Calculated properties

DFT-r2SCAN gives ZrW5Mo6 (space group Immm) a DOS at E_F with SOC of 0.44 per eV per atom.
r2SCAN shifted to the HSE06 gap predicts that AgNaP2O6 (space group C2/c) has a direct absorption onset at α = 1 μm⁻¹ of 5.49 eV, a calculated excess of the optical onset over the energy gap of 0.88 eV, a direct absorption onset at α = 10 μm⁻¹ of 7.27 eV, a 589 nm absorption coefficient due to k-conserving transitions of 0.00 per μm and an ideal solar conversion efficiency of a 0.5 micron thick PV cell without phonon-assisted absorption of 0.0 %.
r2SCAN+U predicts that thallium cobalt gallium oxide (TlCoGaO4) (space group Imma) has a volume of 12.0 Å3/atom.
DFT-r2SCAN predicts that Nb7Co6 (space group R-3m) has a volume of 14.4 Å3/atom.
DFT-r2SCAN gives the Ti-Co-Pt compound Ti2CoPt (space group P4/mmm) a reflectance at 450 nm of 48 %, a reflectance at 550 nm of 51 %, a reflectance at 633 nm of 52 % and a reflectance at 650 nm of 53 %.
DFT-r2SCAN gives strontium palladium gold nitride (Sr6PdAu2N) (space group P2_1/c) an average Bader volume per Sr atom of 23.0 Å³, an average Bader volume per Pd atom of 44.9 Å³, an average Bader volume per Au atom of 50.7 Å³ and an average Bader volume per N atom of 23.2 Å³.
DFT-r2SCAN gives barium scandium fluoride (Ba3Sc2F12) (space group P4/mbm) a K_0 of 67 GPa.
r2SCAN+rVV10 shifted to the HSE06 gap predicts that AcOAt (space group P4/nmm) has a direct absorption onset at α = 1 μm⁻¹ of 4.09 eV, a calculated excess of the optical onset over the energy gap of 0.03 eV, a direct absorption onset at α = 10 μm⁻¹ of 4.72 eV, a 589 nm absorption coefficient due to k-conserving transitions of 0.00 per μm and an ideal solar conversion efficiency of a 0.5 micron thick PV cell without phonon-assisted absorption of 0.0 %.
r2SCAN+rVV10 predicts that Y2TeS2 (space group Immm) has a band center ε_3p − E_VBM of occupied S states of -2.33 eV.
DFT-r2SCAN gives sodium lanthanum phosphide (Na3LaP2) (space group P-3m1) an effective hole mass parallel to the ab plane of 2.0 mₑ and a hole effective mass along the c axis of 0.39 mₑ.
DFT-r2SCAN predicts that La12Fe6Ga (space group Im-3) has a net magnetic moment μ of 0.00 μB/atom.
DFT-HSE06 gives thallium copper uranium sulfide (Tl2Cu2US4) (space group C2/m) a calculated VBM–CBM gap of 1.92 eV.